Crystal  Symmetry  System  Method  Displacement of F from the ideal lattice site [Å]
cubic Ir  Fm3̄m, #225  pair formed by an off-center F_Ir substitutional defect and an interstitial C atom, supercell: 108 sites, separation: 1.33 Å, shared host neighbors: 3, Ir neighbors: 3 for C, 12 for F  r2SCAN  0.12